Computed values

Mo_2 cluster on Si(100)-(2×1) with H on both dimer atoms, one apiece (putative ground state, reactive adsorption included) was studied in GGA-PBEsol (remark: the same calculation in r2SCAN+rVV10 missed its lab check; it reacts with the surface, and a lower structure may well be missing), where its E_form per atom (vs. bulk metal) equals 2.61 eV and its average energy per atom needed to remove all atoms of the cluster from the surface to vacuum as free atoms equals 4.51 eV.
Within r2SCAN+rVV10, a cluster of 3 rhodium atoms on a silanized, (101)-oriented α-cristobalite SiO2 substrate with 2.4 trimethylsilyloxy and 2.4 OH groups per square nanometre (most stable configuration found, no reaction with the surface) (remark: this method missed its lab check; may include a change of the surface itself; an atom lies within the surface; rests on an intact structure that is metastable against reacting with the surface; the flat form isn't level) is found to have an E_form per atom (vs. bulk metal) of 3.17 eV and an average energy per atom needed to remove all atoms of the cluster from the surface to vacuum as free atoms of 2.62 eV.
4-atom iridium cluster on an unsupported MoS2 monolayer with one out of 16 upper-layer S atoms missing (most stable configuration found, no reaction with the surface) was studied in rev-vdW-DF2 (remark: the same calculation in r2SCAN+rVV10 missed its lab check), where its E_form per atom (vs. bulk metal) equals 1.99 eV and its average energy per atom needed to remove all atoms of the cluster from the surface to vacuum as free atoms equals 5.72 eV.
Within RPBE, a 3-atom Pd cluster on the bare TiN(100) surface (most stable configuration found, no reaction with the surface) (remark: the same calculation in r2SCAN+rVV10 missed its lab check; this method wrongly makes the bulk metal magnetic) is found to have an E_form per atom (vs. bulk metal) of 0.87 eV.